Calculated properties

Task: estimate the DFT-r2SCAN result for WSi₂ (C11b) (211) twin boundary with Ta on Si sites (most energetically favourable site, 1 impurity atom per 0.85 nm²).
Answer: shortest Ta-Si distance from the solute 2.63 Å, shortest Ta-W distance from the solute 2.70 Å, Q_Bader(Ta solute) 1.08 e, Hirshfeld spin moment of the Ta solute 0.00 Bohr magnetons and Voronoi cell volume of the Ta solute 15.7 Å3